monoclinic hafnium(IV) oxide (P2₁/c), Ca-vacancy pair (CaHf–VO), on O bonded to 3 Hf at 2.08 Å on average, magnetization 1 μB per cell at charge +1 and 0 μB per cell at charge 0 | HSE06 (remark: one charge is never the lowest (negative U)) | transition level above valence band (+1/0) 0.57 eV | transition level below conduction band (+1/0) 5.15 eV
single Ni adatom at a type-A step edge (square microfacet) of Pd(111) | transition-state theory on r²SCAN+rVV10 with PBEsol's prefactor (remark: this method missed its lab check on barriers; the slab's magnetism may be an artefact) | rate per path of descending the step by a hop (25 °C) 15 s⁻¹ | rate per path of descending the step by a hop (100 °C) 2800 s⁻¹ | rate per path of descending the step by a hop (250 °C) 1.1e+06 s⁻¹ | rate per path of descending the step by a hop (400 °C) 2.9e+07 s⁻¹